Computed values

Task: estimate the r2SCAN result for AgCuPd2F8 (space group P-1).
Answer: elastic constant (C44) 16.5 GPa, elastic constant (C55) 39.3 GPa, elastic constant (C66) 16.4 GPa, elastic constant (C14) -6.7 GPa, elastic constant (C15) -1.5 GPa and elastic constant (C16) -6.0 GPa

Task: estimate the r2SCAN+rVV10 result for PdBr2 (space group C2/c).
Answer: elastic constant (C11) 30.7 GPa, elastic constant (C12) 6.4 GPa, elastic constant (C13) 10.5 GPa, elastic constant (C22) 22.9 GPa, elastic constant (C23) 11.9 GPa and elastic constant (C33) 43.7 GPa

Q: What does r2SCAN give for Fe3Co2Pt4 (space group C2/m)?
A: The elastic constant (C46) is 13.9 GPa.

Q: What does r2SCAN give for Y4PtCu3 (space group Pmm2)?
A: The elastic constant (C11) is 99.2 GPa, the elastic constant (C12) is 61.8 GPa, the elastic constant (C13) is 66.5 GPa, the elastic constant (C22) is 115 GPa, the elastic constant (C23) is 67.7 GPa and the elastic constant (C33) is 107 GPa.

Q: What does r2SCAN give for Ga2Al2Sb2O9 (space group Pbam)?
A: The elastic constant (C11) is 180 GPa, the elastic constant (C12) is 91.8 GPa, the elastic constant (C13) is 66.0 GPa, the elastic constant (C22) is 179 GPa, the elastic constant (C23) is 77.8 GPa and the elastic constant (C33) is 253 GPa.

Task: estimate the r2SCAN result for Y3Ni2Al7 (space group R-3m).
Answer: elastic constant (C11) 184 GPa, elastic constant (C12) 47.6 GPa, elastic constant (C13) 56.4 GPa, elastic constant (C33) 200 GPa, elastic constant (C44) 78.2 GPa and elastic constant (C14) -5.0 GPa

Q: What does r2SCAN+rVV10 give for La4PTe2Se (space group P2/m)?
A: The elastic constant (C11) is 112 GPa, the elastic constant (C12) is 34.7 GPa, the elastic constant (C13) is 52.4 GPa, the elastic constant (C22) is 114 GPa, the elastic constant (C23) is 52.1 GPa and the elastic constant (C33) is 98.6 GPa.

Q: What does r2SCAN give for Ta3RhPt2 (space group P4/mmm)?
A: The elastic constant (C11) is 472 GPa, the elastic constant (C12) is 133 GPa, the elastic constant (C13) is 175 GPa, the elastic constant (C33) is 460 GPa, the elastic constant (C44) is 143 GPa and the elastic constant (C66) is 39.2 GPa.